Computed values

At the r²SCAN+rVV10 level, tetragonal (P42/nmc) HfO2 with Ba on 3.12% of the cation sites and compensating vacancies on 1.56% of the O sites (clamped to the polar phase's (111) plane at -1% biaxial strain, in its own lowest orientation, one quasi-random Hf31BaO63 cell) (remark: not checked against measurements; the tetragonal cell is distorted, and is tetragonal only on average) shows a shortest edge of the pseudocubic cell of 5.078 Å, a middle edge of the pseudocubic cell of 5.084 Å and a longest edge of the pseudocubic cell of 5.104 Å.

At the harmonic transition-state theory on rev-vdW-DF2 level, O₂* dissociation into 2 O* on the Co/Si-terminated CoSi(100) surface (remark: this method missed its lab check on barriers; it probably has a faster way to split) shows a log10 of the forward rate constant in s⁻¹ (200 °C) of 12.1, a log10 of the forward rate constant in s⁻¹ (300 °C) of 12.3, a log10 of the forward rate constant in s⁻¹ (400 °C) of 12.4, a log10 of the backward rate constant in s⁻¹ (300 °C, per site at unit coverages) of -17.2 and a log10 of the reaction probability per collision from the gas (300 °C) of 0.0.

At the binary-encounter-Bethe (BEB) theory on Hartree-Fock orbitals with an ωB97M-V threshold level, gaseous PH(NH2) (name: amidohydridophosphorus) (remark: not checked against measurements; a structure keeps a stray imaginary mode) shows a total electron-impact ionization cross section at 50 eV of 6.63 Å², a total electron-impact ionization cross section at 70 eV of 6.78 Å², a total electron-impact ionization cross section at 100 eV of 6.41 Å², a total electron-impact ionization cross section at 200 eV of 4.90 Å², a total electron-impact ionization cross section at 500 eV of 2.79 Å² and a total electron-impact ionization cross section at 1000 eV of 1.67 Å².

According to transition-state theory on rev-vdW-DF2//r²SCAN+rVV10, dichlorobis(cyclopentadienyl)hafnium adsorbed on a full inhibitor layer of bis(dimethylamino)dimethylsilane (bound by SiMe2(NMe2)2 + H* → SiC4H12N* + C2H7N; 2.1 per nm²), less one molecule per cell, on non-crystalline SiO₂ with 4.1 surface OH groups per square nanometer (1.45 nm² cell) (remark: not checked against measurements; one patch of a glass that a learned potential made; the reference layer relaxed to a lower form; the slab has a lower form; with estimated vibrations) has a Arrhenius activation energy of molecular desorption (250 °C) of 0.69 eV, a log10 of the rate constant of molecular desorption in s⁻¹ (150 °C) of 9.4, a log10 of the rate constant of molecular desorption in s⁻¹ (250 °C) of 11.0 and a log10 of the rate constant of molecular desorption in s⁻¹ (350 °C) of 12.0.

At the B3LYP-D4/C-PCM level, transition state 2 of the Si(OH)₃-NH₂ + HF₂⁻ reaction in water (Si-N cleavage, silicon nitride cluster model) (3 further explicit waters, etchant at 1 mol/L, associative path; at this point: Si-N breaks) shows a Si-N distance (bond to the leaving group) of 2.556 Å and a magnitude of the imaginary frequency of 72 cm-1.

At the ωB97M(2)//PBE0-D3(BJ) level, the gas-phase reaction cyclo[CH(CH3)CH2CH2CH2CH2CH2] → cyclo[CH(CH3)CH2CH2CH2CHCH] + H2 (remark: not checked against measurements) shows a reaction enthalpy at 298 K of 126.5 kJ/mol.

According to HSE06 on r²SCAN geometries, a Ga atom (bonded to 4 O; 2.99 Å from the defect) at interstitial H (charge +1; as a hydroxyl; nearest metals In at 2.6 Å, In at 2.7 Å, Ga at 3.0 Å, Ga at 3.0 Å and Zn at 3.4 Å) in amorphous InGaZnO₄ (remark: such values missed their lab check; a learned potential made the glass) has a quadrupole coupling C_Q of ⁷¹Ga of -21.1 MHz.

At the PBE0-D3(BJ)//ωB97X-D3(BJ) level, gaseous IrCl2Br⁺ (quartet, cation of: bromodichloroiridium) (remark: a ground state's spin is unsure) shows an electronic energy of the doublet relative to the quartet of 0.04 eV.